Simulation summary

Al1 Ga1 P2 S8 in #5 by MACE-MPA-0+D3(BJ) (machine-learned potential) → average volume per atom 21 Å^3/atom